tetragonal AlInAs2(001) [zincblende (100)] on a chalcopyrite MgGeAs2(001) substrate
functional: HSE06
remark: not checked against measurements
hole barrier from AlInAs2 into MgGeAs2: -0.01 eV
electron barrier from MgGeAs2 into AlInAs2: -0.12 eV

TiTaPdAu (P4mm), 197Au Mössbauer spectrum
functional: r2SCAN
quadrupole splitting (QS) at the Au site: -2.16 mm/s
principal component of the electric field gradient at the gold site: -20.3 ×10²¹ V/m²
Au quadrupolar asymmetry parameter ηQ: 0.00

Ag3InGa2Se6 (I-4, #82)
functional: HSE06 with spin–orbit coupling
intrinsic Seebeck coefficient along the a axis at 600 K: -766 uV/K
Seebeck tensor component Scc at 600 K without doping: -745 uV/K

O3-sodium chromite (R-3m, #166)
functional: r2SCAN with spin–orbit coupling
Cr orbital magnetic moment (spin quantization axis along [0.15 0.31 1]): -0.024 μB

ZrTiNb (I212121, #24)
functional: r2SCAN
Bader partial charge averaged over Zr sites: 0.87 e
Bader partial charge averaged over Ti sites: 0.38 e
Bader partial charge averaged over Nb sites: -1.25 e

Hf4Rh5Pt (C2/m, #12)
functional: r2SCAN
principal component of the electric field gradient at the platinum site: -21.6 ×10²¹ V/m²
Pt quadrupolar asymmetry parameter ηQ: 0.75

PdAuBi2 (P-3m1, #164)
functional: r2SCAN
modulus of the gold nuclear quadrupole coupling e²Qq/h: 234 MHz
highest ν_NQR(Au): 117 MHz
principal component of the electric field gradient at the bismuth site: 0.74 ×10²¹ V/m²
modulus of the bismuth nuclear quadrupole coupling e²Qq/h: 7.53 MHz
highest ν_NQR(Bi): 1.25 MHz

potassium triniobate (Cmcm, #63), Ti_Nb, 4c site (0, 0.76, 0.25), most favorable growth conditions for this defect
functional: r2SCAN with HSE06 band edges
formation energy in the +2 charge state with the Fermi level at the valence band maximum: -0.98 eV
formation energy in the -1 charge state with the Fermi level at the valence band maximum: 3.01 eV

3C-aluminum nitride, Ti_Al
functional: DD-RSH-CAM
remark: further charges may be stable
(+/0) CTL below the CBM: 1.41 eV

NiAs-type barium oxide, K_Ba, under the most favorable growth conditions for the defect
functional: r2SCAN with HSE06 band edges
defect formation energy at mid-gap: -0.65 eV

monoclinic zirconia, Co_Zr, under the most favorable growth conditions for the defect
functional: r2SCAN with HSE06 band edges
formation energy in the +3 charge state with the Fermi level at the valence band maximum: 0.35 eV
formation energy in the +2 charge state with the Fermi level at the valence band maximum: 0.77 eV
formation energy in the +1 charge state with the Fermi level at the valence band maximum: 1.65 eV

CsCa(N3)3·H2O (P-1, #2), V_H, 2i site, fractional coordinates 0.03, 0.54, 0.31, in equilibrium with the competing phases the host would decompose into
functional: r2SCAN with HSE06 band edges
remark: further charges may be stable
defect formation energy at mid-gap: 1.07 eV

MgIr2Al (P4/mmm, #123)
functional: r2SCAN
modulus of the iridium nuclear quadrupole coupling e²Qq/h: 46.2 MHz
highest ν_NQR(Ir): 23.1 MHz

Ca2RuH6 (Fm-3m, #225), for T = 300 K
functional: r2SCAN
percentage contribution of four-phonon processes to the scattering of heat-carrying phonons: 24

MoNiP2 (P63/mmc, #194), electron carriers
functional: r2SCAN with spin–orbit coupling
remark: The undoped crystal's own electrons and holes change the coefficient by 10 μV/K or more up to 10²¹ per cm³ at 300 K, up to 10²¹ at 600 K and up to 10²¹ at 900 K, and the second set's often at heavier doping and lower temperature too. Those values hang on the overlap, and on giving electrons and holes the same relaxation time. r2SCAN can close a real gap. HSE06 gives these bands no gap
thermoelectric power at 600 K and a carrier density of 1e+18 cm⁻³: -3 uV/K
thermoelectric power at 600 K and a carrier density of 1e+19 cm⁻³: -3 uV/K
thermoelectric power at 600 K and a carrier density of 1e+20 cm⁻³: -4 uV/K
thermoelectric power at 600 K and a carrier density of 1e+21 cm⁻³: -6 uV/K

NiIr4 (I4/m, #87)
functional: r2SCAN
principal component of the electric field gradient at the iridium site: -4.42 ×10²¹ V/m²
Ir quadrupolar asymmetry parameter ηQ: 0.95

Sr2Ag3AuAl4 (P-4m2, #115)
functional: r2SCAN
principal component of the electric field gradient at the gold site: 2.89 ×10²¹ V/m²
Au quadrupolar asymmetry parameter ηQ: 0.00

Bi3InSn2Se8 (C2/m, #12), Mn_In
functional: r2SCAN+rVV10 with HSE06 band edges
remark: further charges may be stable
(0/-) CTL above the VBM: 0.17 eV
(0/-) CTL below the CBM: 0.48 eV

Ba2MgAg (Amm2, #38)
functional: r2SCAN
principal component of the electric field gradient at the magnesium site: 0.79 ×10²¹ V/m²
Mg quadrupolar asymmetry parameter ηQ: 0.88
modulus of the magnesium nuclear quadrupole coupling e²Qq/h: 3.79 MHz
highest ν_NQR(Mg): 1.02 MHz
principal component of the electric field gradient at the silver site: -4.13 ×10²¹ V/m²
Ag quadrupolar asymmetry parameter ηQ: 0.96

BiTeSe3 (P21/m, #11), electron carriers
functional: HSE06 with spin–orbit coupling
thermoelectric power at 900 K and a carrier density of 1e+18 cm⁻³: -2 uV/K
thermoelectric power at 900 K and a carrier density of 1e+19 cm⁻³: -2 uV/K
thermoelectric power at 900 K and a carrier density of 1e+20 cm⁻³: -2 uV/K
thermoelectric power at 900 K and a carrier density of 1e+21 cm⁻³: -3 uV/K

NbMnRh2 (Pmmn, #59)
functional: r2SCAN with spin–orbit coupling
magnetocrystalline anisotropy energy per unit volume: 0.27 MJ/m³
magnetic anisotropy energy (MAE): 0.10 meV per magnetic atom

Ba3TiIr2O9 (P63/mmc)
functional: r2SCAN
principal component of the electric field gradient at the iridium site: 8.69 ×10²¹ V/m²
Ir quadrupolar asymmetry parameter ηQ: 0.00

CoNi2Zn (P4/mmm, #123)
functional: r2SCAN
C66: 52.7 GPa

GaMo3Te3 (P63/m, #176)
functional: r2SCAN+rVV10
principal component of the electric field gradient at the gallium site: -0.78 ×10²¹ V/m²
modulus of the gallium nuclear quadrupole coupling e²Qq/h: 3.23 MHz
highest ν_NQR(Ga): 1.61 MHz

P21/c Bi2O3(010) on P2/c YTaO4(001)
functional: r2SCAN+rVV10 with HSE06 band edges
remark: this method missed its lab check
electron barrier from YTaO4 into Bi2O3: -1.35 eV

Li4GeIrO6 (C2, #5)
functional: r2SCAN
modulus of the iridium nuclear quadrupole coupling e²Qq/h: 598 MHz
highest ν_NQR(Ir): 303 MHz

Ba2SrO3 (Immm, #71), Ba_i, under the most favorable growth conditions for the defect
functional: r2SCAN with HSE06 band edges
remark: further charges may be stable
formation energy in the +2 charge state with the Fermi level at the valence band maximum: -1.61 eV
formation energy in the +1 charge state with the Fermi level at the valence band maximum: 1.92 eV
formation energy in the 0 charge state with the Fermi level at the valence band maximum: 5.45 eV

HfZrCo (Fmmm, #69)
functional: r2SCAN with spin–orbit coupling
Co orbital moment for magnetization along the c axis: 0.045 μB

K2NaBP2 (C2/m)
functional: r2SCAN with spin–orbit coupling
900 K conductivity-to-relaxation-time ratio (undoped): 1.6e-05 ×10¹⁸ per Ω m s

F-43m GaSb(111)A on R3m Sb2TeSe2(0001)
functional: r2SCAN+rVV10
interfacial work of separation: 0.46 J/m2
minimum interfacial distance: 2.88 Å

RhIrO4 (Cmmm, #65), iridium-193 Mössbauer spectra
functional: r2SCAN
quadrupole splitting (QS) at the Ir site: -3.46 mm/s
principal component of the electric field gradient at the iridium site: -20.4 ×10²¹ V/m²
Ir quadrupolar asymmetry parameter ηQ: 0.79

CrVMoO7 (P-1), at 600 K
functional: r2SCAN+U
grain-interior phonon thermal conductivity parallel to a at 100 nm grain size: 2.2 W/(m·K)
b-axis lattice thermal conductivity of a single 100 nm grain: 1.4 W/(m·K)
lattice contribution to the thermal conductivity along c within one grain of size 100 nm: 1.8 W/(m·K)